DFT results

* CrNaSe2 (R-3m, #166): r2SCAN+rVV10 max. atomic spin moment ms 3.135 Bohr magnetons; vs expt.: ordered moment = 2.3 μB (for Cr, neutron diffraction)